| Formula | Space group | System | Functional | Remark | Result |
|---|---|---|---|---|---|
| bare AlN (10-10) substrate | - | Ti atom (in Cl3Ti; bonded to 3 Cl, and to 2 N of the surface) of the adsorbed product of the step TiCl4 → TiCl3* + Cl*, adsorption density 1.08 nm⁻² | r2SCAN on r2SCAN+rVV10 geometries | the product may have lower forms; less sure, as electrons probably drifted into a level that the hole pulls down | Bader charge of Ti with the core hole (hole charge included) 1.70 e; adsorbate's uptake of Bader electrons in response to core ionisation (overstates the charge transfer) 0.80 |
| amorphous HfO2 layer between (001)-oriented TiN electrodes | - | Ti atom (bonded to 6 N at 2.08 to 2.37 Å; bonded to the added N; in the electrode's outer plane) at N on O's site (2.4 Å into the amorphous HfO2 from the electrode's outer plane) in a stack | r²SCAN | one small model of the interface; the stack has a lower, rebuilt form; includes a wider rearrangement of the stack | titanium net charge from Bader partitioning of the ground-state density 1.82 e |
| bare anatase TiO2(101) | - | surface Ti atom (bonded to 5 O, and to Cl of the adsorbate; 0.8 Å below the adsorbate-free surface's top heavy atom) beside intact adsorbed HCl, coverage 0.86 per nm² | r2SCAN on r2SCAN+rVV10 geometries | - | atoms-in-molecules (AIM) charge on Ti in the ground state 2.27 e; Bader charge of Ti with the core hole (hole charge included) 2.07 e |
| titanium interstitial in amorphous W39Si23N38 | - | initially placed in the largest voids and relaxed, averaged over sites | r²SCAN | a learned potential made the glass | q_Bader(Ti) at the lowest-barrier saddle point 1.60 e; volume assigned to titanium by Bader partitioning at the transition state of the lowest-activation-energy hop 10.3 Å3; magnetic moment of Ti at the saddle point of the jump with the lowest migration barrier 0.2 μ_B; d_min(Ti–X), X = any atom, at the lowest-energy-barrier saddle point 1.98 Å |
| hexagonal N1 V1 | P-6m2, No. 187 | interstitial titanium diffusion | r²SCAN | - | Bader charge of Ti in the lowest-energy configuration 1.66 e; m_Ti, lowest-energy state 0 μ_B; relaxation volume Ω_rel of the lowest-energy state 21.4 Å3; closest Ti-N contact in the lowest-energy structure 2.05 Å; closest Ti-V contact in the lowest-energy structure 2.63 Å |
| bare Ti(0001) surface | - | surface Ti atom (bonded to H and 9 Ti, and to 2 O of the adsorbate; 0.1 Å above the adsorbate-free surface's top heavy atom) beside reacted hexafluoroacetylacetone (enol) (split into C5HF4O2 (on Ti), 2 × F (on Ti) and H (on Ti)), adsorption density 0.84 nm⁻² | r2SCAN on r2SCAN+rVV10 geometries | other products may be lower | atoms-in-molecules (AIM) charge on Ti in the ground state 0.83 e; Bader charge of Ti with the core hole (hole charge included) 0.11 e |
| amorphous ZrO2 between TiN(001) electrodes with 5.2 more O per nm² | - | Ti atom (bonded to 5 N at 2.06 to 2.15 Å and 1 O at 2.15 Å; bonded to the added O; 2.2 Å into the electrode from the electrode's outer plane) at interstitial O (2.3 Å into the electrode from the electrode's outer plane) in a stack | r²SCAN | one small model of the interface; includes a wider rearrangement of the stack; atoms move off their sites | titanium net charge from Bader partitioning of the ground-state density 1.91 e |